{"compound": "Lu2S2BrCl", "space_group": "Pmm2, No. 25", "method": "r2SCAN+D4", "static k value": 9.6}
{"compound": "SrTa2Cl12", "space_group": "P4/nbm, No. 125", "method": "r2SCAN+rVV10", "atomic volume [Å³ per atom]": 28.0}